Simulation summary

According to DFT (PBEsol), rock-salt LuS (Fm-3m) (-2% biaxial strain in the (110) plane) (remark: doubtful: the k-mesh, or the interpolation on it, may be too coarse) has a density of states within about 0.2 eV of the Fermi energy of 0.382 states/eV per atom and an average Fermi velocity of 9.698 10⁵ m/s.
At the r2SCAN meta-GGA level, PbGaCu6 (Pmm2) (uniaxially strained by -3% along [100], zero transverse strain) shows a density of states within about 0.2 eV of the Fermi energy of 0.273 states/eV per atom.
According to DFT (PBEsol), NiRu3Si4 (Pm) (-2.4% (100) biaxial strain) has a density of states within about 0.2 eV of the Fermi energy of 0.378 states/eV per atom, a ΔE vs. the undeformed cell of 17.49 meV/atom and a direction-averaged in-plane stress σip (positive for tension) of -9.133 GPa.
According to optB88-vdW, Ni5PtFeMn (P4/mmm) (-2% (100) biaxial strain) has a density of states within about 0.2 eV of the Fermi energy of 0.799 states/eV per atom, a spin polarization ratio near the Fermi energy of -30.75 % and a largest local spin magnetic moment μ_spin of 3.120 μB.
At the DFT (PBEsol) level, Sn2Cu3Ag3 (Pmm2) (-0.5% (100) biaxial strain) shows a density of states within about 0.2 eV of the Fermi energy of 0.264 states/eV per atom, a ΔE vs. the undeformed cell of 0.320 meV/atom and a direction-averaged in-plane stress σip (positive for tension) of -0.633 GPa.
According to PBEsol+D3(BJ), Heusler Zn2CuAu (-2% uniaxial strain parallel to [111]) has a density of states within about 0.2 eV of the Fermi energy of 0.242 states/eV per atom and an average Fermi velocity of 13.65 10⁵ m/s.
At the PW91 level, CuLi (Pm-3m) (fixed LiAu cell) shows a density of states within about 0.2 eV of the Fermi energy of 0.299 states/eV per atom and an average Fermi velocity of 8.397 10⁵ m/s.
According to DFT (PBE), GaSrNO2 (P4/mmm) has a density of states within about 0.2 eV of the Fermi energy of 1.054 states/eV per atom.